Relaxed structures from a DFT study of these cases:
- a Si vacancy with added H near the interface of pseudomorphic Si0.75Ge0.25 on Si(001)
- a Si vacancy near the interface of pseudomorphic Si0.75Ge0.25 on Si(001)

They can include metastable forms and reference structures, such as a clean host or a free molecule. Learned potentials proposed many of the starting structures, and made any amorphous part.

A periodic cell (Ge30HSi209, charge -2, net moment 1 μB), relaxed in r2SCAN:
240
Lattice="12.174 0 0 0 12.174 0 0 0 32.9198" pbc="T T T"
Si 7.921 0.601 0.687
Si 11.571 1.856 0.692
Si 3.045 3.034 0.709
Si 6.686 4.289 0.689
Ge 10.35 5.477 0.714
Si 1.835 6.686 0.709
Si 5.476 7.928 0.706
Ge 9.128 9.137 0.713
Ge 0.635 10.31 0.689
Si 4.275 11.567 0.714
Ge 0.016 0.026 2.089
Si 3.662 1.216 2.082
Ge 7.313 2.445 2.084
Si 10.972 3.634 2.107
Si 2.41 4.85 2.062
Si 6.109 6.109 2.056
Si 9.752 7.311 2.122
Si 1.232 8.48 2.11
Si 4.86 9.74 2.089
Si 8.475 10.979 2.089
Ge 4.251 5.498 3.441
Si 7.912 6.712 3.441
Si 1.866 0.612 3.47
Si 5.471 1.799 3.464
Si 9.165 3.031 3.479
Si 0.605 4.277 3.462
Si 11.581 7.896 3.48
Si 3.041 9.137 3.469
Si 6.673 10.354 3.465
Ge 10.308 11.57 3.5
Si 6.086 0.004 4.843
Si 3.609 7.318 4.845
Si 7.294 8.517 4.796
Si 10.971 9.71 4.834
Si 2.464 10.974 4.829
Si 9.718 1.245 4.897
Ge 1.208 2.435 4.873
Ge 4.868 3.626 4.881
Ge 8.53 4.878 4.858
Si 0.001 6.077 4.861
Si 7.885 0.641 6.229
Si 1.819 6.683 6.23
Ge 5.476 7.883 6.21
Ge 9.133 9.082 6.211
Ge 0.617 10.369 6.229
Si 4.258 11.615 6.207
Si 11.531 1.828 6.277
Si 3.027 3.05 6.29
Si 6.704 4.253 6.271
Si 10.378 5.466 6.259
Si 12.166 0.029 7.649
Si 3.65 1.224 7.626
Si 7.298 2.438 7.629
Si 10.951 3.651 7.647
Si 2.422 4.877 7.631
Si 6.073 6.051 7.634
Si 9.715 7.249 7.628
Si 1.202 8.498 7.589
Ge 4.874 9.783 7.606
Ge 8.532 10.976 7.623
Si 1.825 0.631 8.997
Si 5.469 1.852 8.989
Si 9.118 3.031 9.008
Si 0.606 4.267 9.011
Si 4.253 5.444 8.997
Si 7.896 6.649 8.986
Ge 11.548 7.916 9.011
Ge 2.996 9.144 9.007
Si 6.702 10.352 9.008
Si 10.369 11.577 9.033
Ge 6.104 0.02 10.384
Si 9.724 1.213 10.381
Si 1.243 2.452 10.37
Si 4.854 3.642 10.392
Si 8.473 4.843 10.367
Si 0.015 6.075 10.395
Ge 3.645 7.267 10.416
Ge 7.302 8.502 10.389
Si 10.942 9.761 10.42
Si 2.364 10.986 10.381
Ge 10.309 5.507 11.747
Si 7.94 0.62 11.793
Ge 11.583 1.799 11.762
Si 3.033 3.053 11.775
Si 6.671 4.256 11.765
Si 1.796 6.674 11.804
Si 5.481 7.874 11.804
Si 9.127 9.159 11.79
Si 0.596 10.342 11.78
Ge 4.204 11.579 11.771
Si 7.302 2.442 13.128
Si 1.222 8.523 13.139
Si 3.594 1.234 13.165
Ge 10.947 3.662 13.194
Si 2.433 4.865 13.163
Si 6.068 6.062 13.17
Si 9.685 7.336 13.153
Ge 4.852 9.711 13.19
Si 8.521 10.968 13.168
Si 0 12.133 13.178
Si 1.815 0.562 14.543
Ge 5.462 1.826 14.538
Si 9.074 3.054 14.532
Si 0.637 4.268 14.546
Si 7.884 6.7 14.528
Ge 11.539 7.942 14.527
Si 6.705 10.361 14.547
Si 10.349 11.549 14.539
Si 4.235 5.489 14.553
Si 2.998 9.104 14.573
Ge 9.713 1.22 15.924
Ge 1.218 2.417 15.929
Si 4.851 3.679 15.929
Si 8.482 4.866 15.887
Si 3.602 7.297 15.948
Si 7.274 8.525 15.893
Si 2.399 10.925 15.938
Si 6.073 12.148 15.937
Ge 0.013 6.082 15.96
Si 10.946 9.765 15.951
Si 7.878 0.585 17.317
Si 11.553 1.829 17.333
Si 3.058 3.061 17.313
Si 6.679 4.268 17.28
Si 10.29 5.431 17.261
Si 5.453 7.919 17.271
Si 9.089 9.135 17.253
Si 4.237 11.55 17.283
Si 1.803 6.765 17.398
Si 0.599 10.301 17.35
Si 3.654 1.216 18.649
Si 7.296 2.439 18.646
Si 6.046 6.087 18.64
Si 9.613 7.257 18.553
Si 10.946 3.664 18.671
Si 2.411 4.88 18.666
Si 4.857 9.735 18.654
Si 8.531 10.94 18.666
Si 12.17 12.164 18.659
Si 1.088 8.514 18.842
H 10.773 7.618 19.402
Si 1.826 0.62 20.012
Si 5.479 1.826 20.012
Si 9.127 3.027 20.014
Si 0.58 4.338 20.038
Si 4.239 5.484 20.017
Si 7.865 6.68 19.997
Si 3.024 9.137 20.009
Si 6.696 10.338 20.007
Si 10.384 11.487 20.033
Si 0.016 6.255 21.305
Si 11.101 9.588 21.262
Si 6.104 -0.001 21.367
Si 9.758 1.184 21.353
Si 1.212 2.469 21.351
Si 4.879 3.66 21.368
Si 8.54 4.874 21.361
Si 3.665 7.324 21.377
Si 7.335 8.522 21.368
Si 2.455 10.969 21.378
Si 7.937 0.599 22.722
Si 11.575 1.831 22.715
Si 3.045 3.057 22.72
Si 6.715 4.264 22.724
Si 10.403 5.519 22.67
Si 1.828 6.707 22.718
Si 5.504 7.918 22.725
Si 9.226 9.122 22.656
Si 0.613 10.346 22.706
Si 4.279 11.577 22.729
Si 0.018 0.001 24.072
Si 3.663 1.23 24.081
Si 7.323 2.431 24.078
Si 10.966 3.677 24.051
Si 2.448 4.886 24.081
Si 6.104 6.089 24.086
Si 9.757 7.307 24.062
Si 1.24 8.536 24.081
Si 4.889 9.744 24.085
Si 8.56 10.928 24.05
Si 1.837 0.617 25.439
Si 5.494 1.831 25.439
Si 9.151 3.052 25.431
Si 0.617 4.269 25.43
Si 4.276 5.48 25.444
Si 7.938 6.699 25.435
Si 11.581 7.918 25.431
Si 3.061 9.138 25.444
Si 6.728 10.346 25.428
Si 10.365 11.566 25.431
Si 9.755 1.22 26.794
Si 1.228 2.446 26.797
Si 4.887 3.655 26.804
Si 8.535 4.869 26.799
Si 0.011 6.093 26.798
Si 3.668 7.309 26.801
Si 7.323 8.521 26.798
Si 10.971 9.741 26.797
Si 2.451 10.965 26.801
Si 6.105 12.172 26.792
Si 7.926 0.613 28.156
Si 11.579 1.832 28.161
Si 3.057 3.051 28.161
Si 6.71 4.261 28.166
Si 10.359 5.477 28.16
Si 1.839 6.701 28.159
Si 5.495 7.913 28.158
Si 9.146 9.136 28.162
Si 0.623 10.352 28.159
Si 4.277 11.571 28.161
Si 0.015 0.004 29.521
Si 3.664 1.224 29.525
Si 7.313 2.432 29.527
Si 10.966 3.654 29.53
Si 2.448 4.877 29.522
Si 6.092 6.086 29.524
Si 9.745 7.303 29.52
Si 1.231 8.527 29.522
Si 4.884 9.738 29.517
Si 8.531 10.963 29.523
Si 1.839 0.612 30.888
Si 5.485 1.831 30.896
Si 9.136 3.042 30.89
Si 0.625 4.266 30.886
Si 4.267 5.483 30.895
Si 7.914 6.699 30.881
Si 11.574 7.91 30.874
Si 3.063 9.128 30.884
Si 6.702 10.353 30.884
Si 10.361 11.576 30.881
Si 8.503 4.868 32.236
Si 0.026 6.098 32.243
Si 7.283 8.517 32.239
Si 10.96 9.737 32.217
Si 2.48 10.962 32.237
Si 6.093 -0.001 32.256
Si 9.751 1.22 32.258
Si 1.227 2.438 32.251
Si 4.865 3.655 32.261
Si 3.657 7.306 32.265

A periodic cell (Ge30HSi209, charge -1), relaxed in r2SCAN:
240
Lattice="12.174 0 0 0 12.174 0 0 0 32.9198" pbc="T T T"
Si 7.92 0.604 0.687
Si 11.568 1.859 0.695
Si 3.043 3.039 0.71
Si 6.686 4.293 0.689
Ge 10.35 5.481 0.714
Si 1.837 6.691 0.707
Si 5.478 7.934 0.702
Ge 9.128 9.14 0.711
Ge 0.635 10.314 0.688
Si 4.275 11.571 0.712
Ge 0.015 0.027 2.088
Si 3.661 1.219 2.081
Ge 7.311 2.447 2.084
Si 10.969 3.637 2.108
Si 2.408 4.854 2.063
Si 6.108 6.113 2.055
Si 9.752 7.313 2.12
Si 1.232 8.484 2.108
Si 4.86 9.742 2.087
Si 8.475 10.981 2.088
Ge 4.251 5.497 3.441
Si 7.912 6.709 3.441
Si 1.864 0.609 3.47
Si 5.47 1.797 3.464
Si 9.162 3.029 3.481
Si 0.604 4.275 3.463
Si 11.582 7.894 3.479
Si 3.042 9.135 3.468
Si 6.672 10.351 3.464
Ge 10.308 11.566 3.499
Si 6.085 -0.001 4.844
Si 3.609 7.316 4.846
Si 7.291 8.511 4.797
Si 10.969 9.706 4.835
Si 2.463 10.97 4.829
Si 9.716 1.24 4.897
Ge 1.206 2.432 4.874
Ge 4.866 3.623 4.881
Ge 8.528 4.875 4.86
Si 0 6.075 4.862
Si 7.884 0.631 6.23
Si 1.819 6.676 6.231
Ge 5.475 7.874 6.214
Ge 9.13 9.072 6.21
Ge 0.616 10.359 6.228
Si 4.258 11.606 6.207
Si 11.529 1.82 6.276
Si 3.027 3.042 6.29
Si 6.702 4.245 6.271
Si 10.377 5.459 6.26
Si 12.165 0.018 7.647
Si 3.649 1.214 7.626
Si 7.296 2.428 7.629
Si 10.949 3.642 7.649
Si 2.421 4.868 7.632
Si 6.069 6.04 7.638
Si 9.711 7.239 7.63
Si 1.201 8.489 7.591
Ge 4.872 9.774 7.608
Ge 8.527 10.963 7.623
Si 1.825 0.616 8.995
Si 5.469 1.837 8.99
Si 9.115 3.019 9.009
Si 0.606 4.253 9.011
Si 4.25 5.426 9.006
Si 7.892 6.636 8.99
Ge 11.546 7.901 9.012
Ge 2.997 9.129 9.009
Si 6.698 10.339 9.013
Si 10.367 11.559 9.027
Ge 6.099 0.007 10.39
Si 9.72 1.192 10.372
Si 1.244 2.436 10.367
Si 4.852 3.617 10.399
Si 8.468 4.829 10.372
Si 0.011 6.06 10.396
Ge 3.644 7.252 10.42
Ge 7.296 8.488 10.395
Si 10.94 9.746 10.42
Si 2.363 10.971 10.381
Ge 11.581 1.772 11.746
Ge 10.306 5.491 11.749
Si 7.939 0.606 11.791
Si 3.033 3.015 11.782
Si 6.666 4.239 11.774
Si 1.795 6.652 11.805
Si 5.476 7.858 11.815
Si 9.124 9.142 11.79
Si 0.596 10.319 11.779
Ge 4.199 11.558 11.777
Si 7.308 2.425 13.135
Si 1.218 8.5 13.142
Si 3.58 1.195 13.191
Ge 10.94 3.627 13.174
Si 2.439 4.835 13.152
Si 6.064 6.046 13.183
Si 9.683 7.319 13.156
Ge 4.844 9.695 13.204
Si 8.513 10.953 13.164
Si 12.172 12.113 13.17
Ge 5.464 1.802 14.538
Si 9.079 3.05 14.541
Si 0.641 4.207 14.506
Si 7.883 6.688 14.539
Ge 11.538 7.92 14.532
Si 10.344 11.541 14.521
Si 1.795 0.498 14.575
Si 4.227 5.463 14.562
Si 2.986 9.078 14.588
Si 6.704 10.344 14.552
Ge 9.706 1.202 15.918
Ge 1.22 2.381 15.925
Si 4.876 3.661 15.928
Si 8.516 4.873 15.907
Ge 0.014 6.008 15.903
Si 7.27 8.514 15.904
Si 10.916 9.761 15.931
Si 6.05 12.122 15.942
Si 3.599 7.274 15.963
Si 2.341 10.844 16.003
Si 7.86 0.577 17.308
Si 11.551 1.799 17.327
Si 3.088 3.005 17.29
Si 6.706 4.277 17.282
Si 10.328 5.479 17.285
Si 5.453 7.901 17.28
Si 9.098 9.099 17.258
Si 4.209 11.499 17.292
Si 1.787 6.65 17.363
Si 0.514 10.158 17.431
Si 3.654 1.175 18.648
Si 7.309 2.441 18.642
Si 2.498 4.82 18.642
Si 10.05 7.421 18.59
Si 8.469 10.915 18.645
Si 10.984 3.666 18.651
Si 6.187 6.128 18.651
Si 4.745 9.671 18.672
Si 12.148 12.114 18.658
Si 0.782 8.151 18.902
Si 8.115 6.791 19.931
Si 1.812 0.585 20.003
Si 5.483 1.824 20.001
Si 9.143 3.081 19.998
Si 0.658 4.283 20.008
Si 4.328 5.499 19.996
Si 2.837 9.016 19.996
Si 6.624 10.322 20.002
Si 10.29 11.598 20.012
H 11.2 8.678 20.672
Si 0.187 6.304 21.123
Si 8.593 4.949 21.322
Si 7.347 8.532 21.345
Si 2.42 10.919 21.347
Si 6.085 -0.001 21.361
Si 9.73 1.261 21.364
Si 1.238 2.437 21.35
Si 4.91 3.669 21.355
Si 3.685 7.306 21.375
Si 10.893 9.882 21.484
Si 10.493 5.622 22.557
Si 7.91 0.634 22.722
Si 11.579 1.863 22.713
Si 3.069 3.059 22.71
Si 6.754 4.306 22.69
Si 1.863 6.682 22.716
Si 5.521 7.924 22.703
Si 4.252 11.561 22.705
Si 9.09 9.194 22.785
Si 0.617 10.392 22.761
Si 11.001 3.759 23.998
Si 9.779 7.328 24.043
Si 0.011 0.05 24.104
Si 3.666 1.228 24.067
Si 7.327 2.477 24.065
Si 2.466 4.877 24.088
Si 6.115 6.104 24.072
Si 1.237 8.524 24.068
Si 4.891 9.748 24.068
Si 8.503 11.013 24.126
Si 5.496 1.851 25.425
Si 9.177 3.101 25.39
Si 0.627 4.286 25.429
Si 4.291 5.491 25.438
Si 7.953 6.709 25.417
Si 11.583 7.936 25.433
Si 3.059 9.144 25.428
Si 1.845 0.644 25.45
Si 6.686 10.377 25.462
Si 10.359 11.601 25.456
Si 6.088 0.033 26.809
Si 9.76 1.272 26.787
Si 1.229 2.467 26.806
Si 4.888 3.667 26.8
Si 8.541 4.886 26.79
Si 0.014 6.108 26.796
Si 3.67 7.32 26.791
Si 7.329 8.534 26.786
Si 10.972 9.761 26.799
Si 2.452 10.975 26.793
Si 7.928 0.643 28.149
Si 5.499 7.923 28.148
Si 11.581 1.853 28.168
Si 3.059 3.069 28.163
Si 6.715 4.271 28.158
Si 10.362 5.492 28.158
Si 1.843 6.715 28.156
Si 9.145 9.149 28.159
Si 0.627 10.367 28.157
Si 4.265 11.59 28.168
Si 0.014 0.017 29.52
Si 3.655 1.24 29.531
Si 7.312 2.449 29.53
Si 10.967 3.673 29.535
Si 2.448 4.892 29.524
Si 6.093 6.096 29.516
Si 9.745 7.316 29.517
Si 1.234 8.54 29.52
Si 4.888 9.75 29.509
Si 8.534 10.983 29.513
Si 1.833 0.623 30.892
Si 5.483 1.84 30.896
Si 9.136 3.052 30.891
Si 0.627 4.279 30.889
Si 4.269 5.493 30.892
Si 7.914 6.708 30.877
Si 11.575 7.92 30.871
Si 3.067 9.137 30.88
Si 6.705 10.366 30.876
Si 10.361 11.585 30.878
Si 8.502 4.877 32.237
Si 0.026 6.109 32.244
Si 7.284 8.528 32.234
Si 10.96 9.745 32.216
Si 2.48 10.969 32.235
Si 6.092 0.007 32.254
Si 9.749 1.227 32.257
Si 1.224 2.448 32.255
Si 4.863 3.664 32.261
Si 3.658 7.315 32.262

A periodic cell (Ge30HSi209, net moment 1 μB), relaxed in r2SCAN:
240
Lattice="12.174 0 0 0 12.174 0 0 0 32.9198" pbc="T T T"
Si 7.916 0.603 0.69
Si 11.563 1.859 0.696
Si 3.039 3.037 0.713
Si 6.682 4.291 0.692
Ge 10.345 5.48 0.717
Si 1.832 6.69 0.711
Si 5.473 7.932 0.707
Ge 9.123 9.139 0.714
Ge 0.63 10.314 0.692
Si 4.271 11.57 0.716
Ge 0.013 0.028 2.09
Si 3.659 1.218 2.083
Ge 7.31 2.446 2.085
Si 10.967 3.636 2.109
Si 2.407 4.854 2.065
Si 6.106 6.112 2.057
Si 9.75 7.313 2.122
Si 1.23 8.484 2.11
Si 4.858 9.742 2.089
Si 8.473 10.981 2.09
Ge 4.25 5.497 3.441
Si 7.912 6.709 3.441
Si 1.864 0.609 3.47
Si 5.47 1.797 3.464
Si 9.162 3.029 3.48
Si 0.603 4.275 3.463
Si 11.581 7.894 3.479
Si 3.041 9.135 3.468
Si 6.672 10.352 3.464
Ge 10.308 11.567 3.499
Si 6.088 0.001 4.842
Si 3.611 7.316 4.844
Si 7.294 8.513 4.795
Si 10.972 9.707 4.833
Si 2.465 10.971 4.827
Si 9.72 1.241 4.896
Ge 1.209 2.433 4.872
Ge 4.869 3.624 4.879
Ge 8.531 4.876 4.857
Si 0.003 6.075 4.86
Si 7.888 0.633 6.226
Si 1.822 6.677 6.229
Ge 5.479 7.876 6.21
Ge 9.134 9.074 6.206
Ge 0.619 10.361 6.226
Si 4.261 11.608 6.204
Si 11.535 1.82 6.273
Si 3.03 3.043 6.286
Si 6.706 4.246 6.266
Si 10.381 5.459 6.255
Si 12.172 0.019 7.644
Si 3.655 1.216 7.622
Si 7.302 2.431 7.624
Si 10.957 3.643 7.642
Si 2.428 4.87 7.628
Si 6.077 6.043 7.631
Si 9.719 7.242 7.623
Si 1.207 8.491 7.587
Ge 4.88 9.777 7.602
Ge 8.535 10.967 7.617
Si 1.833 0.617 8.992
Si 5.476 1.841 8.984
Si 9.125 3.02 9
Si 0.613 4.255 9.005
Si 4.259 5.431 8.997
Si 7.901 6.638 8.98
Ge 11.554 7.904 9.005
Ge 3.005 9.133 9.003
Si 6.707 10.343 9.005
Si 10.374 11.562 9.023
Ge 6.112 0.013 10.38
Si 9.729 1.197 10.368
Si 1.252 2.439 10.361
Si 4.863 3.626 10.39
Si 8.483 4.831 10.359
Si 0.022 6.064 10.387
Ge 3.656 7.257 10.411
Ge 7.309 8.492 10.382
Si 10.95 9.749 10.412
Si 2.375 10.973 10.377
Ge 11.589 1.778 11.742
Ge 10.318 5.493 11.738
Si 7.948 0.61 11.786
Si 3.043 3.026 11.768
Si 6.685 4.24 11.758
Si 1.807 6.656 11.795
Si 5.493 7.86 11.801
Si 9.134 9.145 11.78
Si 0.605 10.325 11.771
Ge 4.216 11.563 11.768
Si 7.319 2.433 13.127
Si 2.45 4.842 13.145
Si 9.696 7.322 13.143
Si 1.234 8.506 13.127
Si 3.6 1.209 13.169
Ge 10.952 3.636 13.169
Si 6.092 6.048 13.162
Ge 4.871 9.698 13.19
Si 8.524 10.955 13.154
Si 0.007 12.118 13.162
Si 1.812 0.527 14.546
Ge 5.475 1.809 14.529
Si 9.092 3.053 14.533
Si 0.65 4.222 14.505
Si 4.26 5.457 14.53
Si 7.904 6.691 14.531
Ge 11.551 7.925 14.514
Si 10.35 11.543 14.513
Si 3.009 9.084 14.564
Si 6.725 10.345 14.553
Ge 9.713 1.203 15.909
Ge 1.229 2.392 15.918
Si 4.883 3.664 15.92
Si 8.52 4.874 15.9
Ge 0.029 6.032 15.902
Si 3.655 7.275 15.911
Si 7.304 8.512 15.907
Si 10.934 9.759 15.917
Si 6.07 12.131 15.93
Si 2.393 10.881 15.951
Si 7.871 0.581 17.304
Si 11.557 1.799 17.312
Si 3.089 3.021 17.288
Si 6.711 4.272 17.279
Si 10.346 5.45 17.278
Si 1.853 6.658 17.304
Si 5.477 7.905 17.273
Si 9.132 9.118 17.277
Si 4.231 11.523 17.281
Si 0.554 10.254 17.353
Si 3.659 1.19 18.644
Si 7.304 2.436 18.642
Si 2.485 4.838 18.642
Si 6.147 6.109 18.644
Si 9.865 7.321 18.593
Si 4.803 9.698 18.65
Si 10.967 3.641 18.651
Si 1.067 8.346 18.712
Si 8.489 10.931 18.653
Si 12.157 12.137 18.662
Si 1.82 0.598 20.002
Si 5.48 1.824 20.005
Si 9.13 3.063 20.005
Si 0.639 4.264 19.989
Si 4.305 5.489 20.005
Si 8.018 6.747 19.986
Si 2.935 9.075 20.01
Si 6.649 10.332 20.008
Si 10.306 11.594 20.017
H 11.23 8.667 20.637
Si 0.085 6.145 21.259
Si 6.083 0.001 21.367
Si 9.725 1.248 21.373
Si 1.228 2.435 21.36
Si 4.889 3.659 21.364
Si 8.546 4.905 21.35
Si 3.67 7.304 21.372
Si 7.321 8.534 21.366
Si 2.419 10.944 21.362
Si 10.899 9.852 21.466
Si 10.403 5.561 22.643
Si 7.904 0.625 22.732
Si 11.567 1.855 22.721
Si 3.052 3.059 22.718
Si 6.717 4.285 22.717
Si 1.835 6.71 22.712
Si 5.494 7.923 22.722
Si 4.252 11.568 22.718
Si 9.09 9.179 22.781
Si 0.608 10.388 22.759
Si 10.976 3.714 24.046
Si 0 0.041 24.107
Si 3.653 1.229 24.079
Si 7.309 2.459 24.083
Si 2.44 4.883 24.082
Si 6.096 6.099 24.085
Si 9.752 7.326 24.073
Si 1.218 8.534 24.082
Si 4.875 9.749 24.082
Si 8.498 10.998 24.127
Si 5.48 1.843 25.441
Si 9.148 3.079 25.422
Si 0.613 4.285 25.44
Si 4.268 5.493 25.442
Si 7.927 6.706 25.439
Si 11.568 7.932 25.447
Si 3.046 9.143 25.441
Si 1.832 0.638 25.456
Si 6.678 10.37 25.468
Si 10.348 11.593 25.461
Si 6.077 0.024 26.818
Si 9.746 1.254 26.806
Si 1.22 2.463 26.812
Si 4.871 3.666 26.804
Si 8.525 4.882 26.805
Si 0.002 6.105 26.808
Si 3.656 7.318 26.802
Si 7.312 8.533 26.803
Si 10.96 9.758 26.81
Si 2.438 10.974 26.803
Si 7.914 0.632 28.164
Si 11.57 1.849 28.174
Si 3.048 3.065 28.171
Si 6.697 4.269 28.166
Si 10.349 5.488 28.168
Si 1.831 6.713 28.166
Si 5.484 7.921 28.16
Si 9.133 9.146 28.169
Si 0.615 10.364 28.166
Si 4.254 11.584 28.176
Si 0.006 0.016 29.527
Si 3.648 1.237 29.537
Si 7.3 2.446 29.535
Si 10.958 3.669 29.541
Si 2.439 4.889 29.531
Si 6.082 6.094 29.526
Si 9.736 7.314 29.525
Si 1.224 8.538 29.528
Si 4.876 9.747 29.52
Si 8.524 10.977 29.526
Si 1.827 0.621 30.897
Si 5.475 1.837 30.902
Si 9.126 3.05 30.895
Si 0.618 4.276 30.895
Si 4.26 5.49 30.899
Si 7.906 6.705 30.883
Si 11.567 7.918 30.878
Si 3.058 9.135 30.888
Si 6.695 10.362 30.885
Si 10.353 11.583 30.885
Si 8.496 4.875 32.241
Si 0.02 6.107 32.249
Si 7.278 8.525 32.24
Si 10.954 9.744 32.221
Si 2.474 10.968 32.241
Si 6.087 0.005 32.259
Si 9.743 1.226 32.261
Si 1.219 2.447 32.259
Si 4.857 3.662 32.266
Si 3.652 7.313 32.268
